Computed values

DFT-r2SCAN gives Nb4InB2As [P-6m2] a reflectance at 450 nm of 49 %, a reflectance at 550 nm of 48 %, a reflectance at 633 nm of 48 % and a reflectance at 650 nm of 48 %. DFT-r2SCAN gives Nb2CuGa3 [P63/mmc] a reflectance at 450 nm of 49 %, a reflectance at 550 nm of 55 %, a reflectance at 633 nm of 52 % and a reflectance at 650 nm of 52 %. DFT-r2SCAN predicts that La2IrPt4Ga3 [P-4m2] has a reflectance at 450 nm of 46 %, a reflectance at 550 nm of 54 %, a reflectance at 633 nm of 60 % and a reflectance at 650 nm of 61 %. DFT-r2SCAN gives SrLaAg2 [Fm-3m] a reflectance at 450 nm of 48 %, a reflectance at 550 nm of 34 %, a reflectance at 633 nm of 44 % and a reflectance at 650 nm of 40 %. DFT-r2SCAN predicts that Ba₂IrAuGe [P4/nmm] has a reflectance at 450 nm of 26 %, a reflectance at 550 nm of 39 %, a reflectance at 633 nm of 44 % and a reflectance at 650 nm of 45 %. DFT-r2SCAN gives LaCu3 [Pnma] a reflectance at 450 nm of 49 %, a reflectance at 550 nm of 59 %, a reflectance at 633 nm of 63 % and a reflectance at 650 nm of 63 %. DFT-r2SCAN predicts that SrTl₃ [Pm3̄m] has a reflectance at 450 nm of 77 %, a reflectance at 550 nm of 84 %, a reflectance at 633 nm of 87 % and a reflectance at 650 nm of 88 %. DFT-r2SCAN gives Hf₃ZrC₂Se₂ [P3m1] a reflectance at 450 nm of 36 %, a reflectance at 550 nm of 46 %, a reflectance at 633 nm of 53 % and a reflectance at 650 nm of 55 %. DFT-r2SCAN gives Ca₂ScPd₄Sn₃ [P4̄m2] a reflectance at 450 nm of 50 %, a reflectance at 550 nm of 48 %, a reflectance at 633 nm of 55 % and a reflectance at 650 nm of 55 %. DFT-r2SCAN gives Nb₂InC [R3̄m] a reflectance at 450 nm of 52 %, a reflectance at 550 nm of 48 %, a reflectance at 633 nm of 48 % and a reflectance at 650 nm of 48 %. DFT-r2SCAN gives Y₄PdGa₁₂ [Im3̄m] a reflectance at 450 nm of 65 %, a reflectance at 550 nm of 62 %, a reflectance at 633 nm of 63 % and a reflectance at 650 nm of 63 %. DFT-r2SCAN gives CaAu3Si [P4/nmm] a reflectance at 450 nm of 54 %, a reflectance at 550 nm of 56 %, a reflectance at 633 nm of 63 % and a reflectance at 650 nm of 64 %. DFT-r2SCAN gives YRh₂PtB [P4/mmm] a reflectance at 450 nm of 57 %, a reflectance at 550 nm of 58 %, a reflectance at 633 nm of 57 % and a reflectance at 650 nm of 58 %. DFT-r2SCAN predicts that Ca3Mg2Pt3In [Amm2] has a reflectance at 450 nm of 45 %, a reflectance at 550 nm of 65 %, a reflectance at 633 nm of 63 % and a reflectance at 650 nm of 62 %. DFT-r2SCAN gives Au₂ZrGe [P4/mmm] a reflectance at 450 nm of 56 %, a reflectance at 550 nm of 58 %, a reflectance at 633 nm of 58 % and a reflectance at 650 nm of 57 %. r2SCAN+U gives Sr3Fe2ZrO9 [P-3m1] a reflectance at 450 nm of 19 %, a reflectance at 550 nm of 10 %, a reflectance at 633 nm of 15 % and a reflectance at 650 nm of 17 %. DFT-r2SCAN predicts that TiV2Re3 [P4/mmm] has a reflectance at 450 nm of 53 %, a reflectance at 550 nm of 54 %, a reflectance at 633 nm of 54 % and a reflectance at 650 nm of 55 %. r2SCAN+rVV10 gives La₄IrTe₃ [Cmmm] a reflectance at 450 nm of 35 %, a reflectance at 550 nm of 31 %, a reflectance at 633 nm of 26 % and a reflectance at 650 nm of 25 %. DFT-r2SCAN gives ordered Hf₀.₅Ti₀.₅As [P3̄m1] a reflectance at 450 nm of 40 %, a reflectance at 550 nm of 47 %, a reflectance at 633 nm of 49 % and a reflectance at 650 nm of 49 %. DFT-r2SCAN gives BaPdPtGa₅ [Imm2] a reflectance at 450 nm of 57 %, a reflectance at 550 nm of 65 %, a reflectance at 633 nm of 66 % and a reflectance at 650 nm of 67 %. DFT-r2SCAN gives Rh₂TaGe [Cmcm] a reflectance at 450 nm of 53 %, a reflectance at 550 nm of 51 %, a reflectance at 633 nm of 49 % and a reflectance at 650 nm of 49 %. r2SCAN+rVV10 gives InTa₂Te₄ [Imm2] a reflectance at 450 nm of 39 %, a reflectance at 550 nm of 39 %, a reflectance at 633 nm of 40 % and a reflectance at 650 nm of 39 %. DFT-r2SCAN gives CaRh3O4 [Pm-3n] a reflectance at 450 nm of 28 %, a reflectance at 550 nm of 30 %, a reflectance at 633 nm of 31 % and a reflectance at 650 nm of 33 %. r2SCAN+rVV10 predicts that Sn3TeS2 [Immm] has a reflectance at 450 nm of 64 %, a reflectance at 550 nm of 60 %, a reflectance at 633 nm of 61 % and a reflectance at 650 nm of 61 %. DFT-r2SCAN predicts that SrZnAs₂ [I4/mmm] has a reflectance at 450 nm of 29 %, a reflectance at 550 nm of 21 %, a reflectance at 633 nm of 29 % and a reflectance at 650 nm of 35 %. r2SCAN+rVV10 predicts that CaLa4Bi5 [Immm] has a reflectance at 450 nm of 37 %, a reflectance at 550 nm of 31 %, a reflectance at 633 nm of 32 % and a reflectance at 650 nm of 33 %. DFT-r2SCAN gives CaIrPtGa2 [P4/nmm] a reflectance at 450 nm of 58 %, a reflectance at 550 nm of 61 %, a reflectance at 633 nm of 60 % and a reflectance at 650 nm of 59 %. DFT-r2SCAN predicts that Ba₂Ag₃In₄Sn [P4̄m2] has a reflectance at 450 nm of 52 %, a reflectance at 550 nm of 54 %, a reflectance at 633 nm of 56 % and a reflectance at 650 nm of 56 %. DFT-r2SCAN predicts that Zr₆FeAu₂ [P6̄2m] has a reflectance at 450 nm of 53 %, a reflectance at 550 nm of 53 %, a reflectance at 633 nm of 57 % and a reflectance at 650 nm of 56 %. DFT-r2SCAN gives Pd₇Cu [Fm3̄m] a reflectance at 450 nm of 67 %, a reflectance at 550 nm of 70 %, a reflectance at 633 nm of 72 % and a reflectance at 650 nm of 73 %. DFT-r2SCAN gives Zr₅Si₂Te₂ [Cmce] a reflectance at 450 nm of 43 %, a reflectance at 550 nm of 45 %, a reflectance at 633 nm of 51 % and a reflectance at 650 nm of 51 %. DFT-r2SCAN predicts that ScTiNiIr [F4̄3m] has a reflectance at 450 nm of 41 %, a reflectance at 550 nm of 42 %, a reflectance at 633 nm of 48 % and a reflectance at 650 nm of 49 %.